Crystal & System & Method & Remark & Energy above the wurtzite phase [meV per formula unit] \\
\hline
Zn+Zr co-substituted GaN in the zinc blende structure (cation site fractions: Zn 4.17%, Zr 4.17%) & zero stress, one Ga44Zn2Zr2N48 special quasirandom structure (SQS) & GGA-PBEsol & not checked against measurements & 22.5 \\
Ga0.75Sc0.25N, layered hexagonal, buckling suppressed by constraint, Al dopant on 50% of cation sites & zero stress, one Al24Sc12Ga12N48 special quasirandom structure (SQS) & HSE06 on r2SCAN+rVV10 geometries & not checked against measurements & 173.8 \\
planar-constrained hexagonal h-GaN doped with Zr on 18.8% of cation sites and charge-balanced by 6.25% cation vacancies & zero stress, one Ga36Zr9N48 special quasirandom structure (SQS) & LDA & not checked against measurements & 267.5 \\
vacancy-compensated Sc-doped zinc-blende ZnO (Sc on 4.17% and vacancies on 2.08% of cation sites) & zero stress, one Zn45Sc2O48 special quasirandom structure (SQS) & GGA-PBEsol & not checked against measurements & 16.1 \\
Mg+Ti co-substituted AlN in the zinc blende structure (cation site fractions: Mg 25%, Ti 25%) & zero stress, one Al24Mg12Ti12N48 special quasirandom structure (SQS) & LDA & not checked against measurements & 81.4 \\
cubic zinc-blende Al0.75Sc0.25N with 2.08% of the cations substituted by Lu & zero stress, one Al35Sc12LuN48 special quasirandom structure (SQS) & r2SCAN+rVV10 & not checked against measurements & 106.4 \\
rocksalt-structured Ga0.75Sc0.25N with substitutional Lu at a cation fraction of 4.17% & zero stress, one Ga34Sc12Lu2N48 special quasirandom structure (SQS) & LDA & the same calculation in r2SCAN+rVV10 missed its lab check & 402.4 \\
layered hexagonal (held flat) Al0.67Sc0.33N with In on 4.17% of the cation sites & stress-free, one quasi-random Al30Sc16In2N48 cell & HSE06 on r2SCAN+rVV10 geometries & not checked against measurements & 89.9 \\
rock salt ZnO with Mg on 41.7% of the cation sites & stress-free, one quasi-random Zn28Mg20O48 cell & GGA-PBEsol & the same calculation in r2SCAN+rVV10 missed its lab check & 34.4 \\
GaN, layered hexagonal, buckling suppressed by constraint, Er dopant on 33.3% of cation sites & zero stress, one Ga32Er16N48 special quasirandom structure (SQS) & LDA & not checked against measurements & 233.4 \\
AlN, layered hexagonal, buckling suppressed by constraint, B dopant on 25% of cation sites & zero stress, one Al36B12N48 special quasirandom structure (SQS) & LDA & not checked against measurements & 290.9 \\
Mg+Si co-substituted GaN in the zinc blende structure (cation site fractions: Mg 12.5%, Si 12.5%) & zero stress, one Ga36Mg6Si6N48 special quasirandom structure (SQS) & HSE06 on r2SCAN+rVV10 geometries & not checked against measurements & -13.4 \\
rock salt AlN with Ca on 8.33% of the cation sites and Ge on 8.33% of the cation sites & stress-free, one quasi-random Al40Ca4Ge4N48 cell & HSE06 on r2SCAN+rVV10 geometries & the same calculation in r2SCAN+rVV10 missed its lab check & 354.5 \\
zinc blende GaN with Mg on 25% of the cation sites and Hf on 25% of the cation sites & stress-free, one quasi-random Ga24Mg12Hf12N48 cell & r²SCAN & not checked against measurements & 56.5 \\
zinc blende Zn0.67Mg0.33O with Y on 4.17% of the cation sites and compensating vacancies on 2.08% of the cation sites & stress-free, one quasi-random Zn29Mg16Y2O48 cell & GGA-PBEsol & not checked against measurements & 40.1 \\
rocksalt-structured AlN with substitutional Gd at a cation fraction of 4.17% & zero stress, one Al46Gd2N48 special quasirandom structure (SQS) & r²SCAN & the same calculation in r2SCAN+rVV10 missed its lab check & 401.5 \\
cubic rocksalt (B1) Zn0.67Mg0.33O doped with gallium on 12.5% of the cation sites, charge-balanced by vacancies on 6.25% of the cation sites & zero stress, one Zn23Mg16Ga6O48 special quasirandom structure (SQS) & GGA-PBEsol & the same calculation in r2SCAN+rVV10 missed its lab check & -4.7 \\
Al0.75Sc0.25N, layered hexagonal, buckling suppressed by constraint, La dopant on 4.17% of cation sites & zero stress, one Al34Sc12La2N48 special quasirandom structure (SQS) & r²SCAN & not checked against measurements & 183.6 \\
Mg+Zr co-substituted GaN in the zinc blende structure (cation site fractions: Mg 12.5%, Zr 12.5%) & zero stress, one Ga36Mg6Zr6N48 special quasirandom structure (SQS) & HSE06 on r2SCAN+rVV10 geometries & not checked against measurements & 24.5 \\
Al0.67Sc0.33N, layered hexagonal, buckling suppressed by constraint, Ga dopant on 16.7% of cation sites & zero stress, one Al24Sc16Ga8N48 special quasirandom structure (SQS) & LDA & not checked against measurements & 80.3 \\
nonpolar layered hexagonal GaN with its layers held flat and beryllium substituting for 8.33% of the cations and oxygen for 8.33% of the anions & zero stress, one Ga44Be4N44O4 special quasirandom structure (SQS) & GGA-PBEsol & not checked against measurements & 416.5 \\
cubic zinc-blende GaN with 16.7% of the cations substituted by Sc & zero stress, one Ga40Sc8N48 special quasirandom structure (SQS) & LDA & not checked against measurements & 17.5 \\
Al0.67Sc0.33N, layered hexagonal, buckling suppressed by constraint, La dopant on 4.17% of cation sites & zero stress, one Al30Sc16La2N48 special quasirandom structure (SQS) & HSE06 on r2SCAN+rVV10 geometries & not checked against measurements & 125.3 \\
layered hexagonal GaN co-doped with 8.33 cat% Mg and 8.33 cat% Si, held flat & zero stress, one Ga40Mg4Si4N48 special quasirandom structure (SQS) & GGA-PBEsol & not checked against measurements & 414.3 \\